1. diamond cubic Si in Fd-3m, substitutional Fe impurity, charge +1, spin 3/2, about Cs symmetry, nucleus: Si with 4 Si at 2.36 to 2.38 Å, 3.8 Å from the atom with the most spin, mean of 2 alike: HSE06 (remark: not fully relaxed; may be spin-contaminated; not a gapped ground state in this method; sensitive to the k-mesh; the isotropic part lacks core polarization) ²⁹Si Fermi contact term -2.78 MHz, axial component b of the ²⁹Si hyperfine tensor (A∥ = a + 2b) 0.69 MHz
2. 4H-SiC in P63mc, silicon–carbon divacancy (V(Si)–V(C)), 4H polytype, charge -3, spin 1/2, on the hexagonal site of C and the quasi-cubic site of Si, about Cs symmetry, nucleus: Si with 3 C at 1.87 to 1.90 Å, with the most spin: PBEsol on HSE06 geometries (remark: the isotropic part lacks core polarization) ²⁹Si Fermi contact term -325 MHz, axial component b of the ²⁹Si hyperfine tensor (A∥ = a + 2b) -41.2 MHz